DFT results

compound; space group; theory; result
orthorhombic La3Pd2Cu3; Cmcm; r²SCAN; "ε″ (interband, 0.5 eV) 79; ε″ (interband, 0.75 eV) 44; ε″ (interband, 1 eV) 40; ε″ (interband, 1.25 eV) 31; ε″ (interband, 1.5 eV) 21; ε″ (interband, 2 eV) 11"
BaCu3GaS4; P3221; r²SCAN; "nearest-neighbour bond length d(Ga–S) 2.29 Å; nearest-neighbour bond length d(Cu–S) 2.33 Å; nearest-neighbour bond length d(Ba–S) 3.20 Å"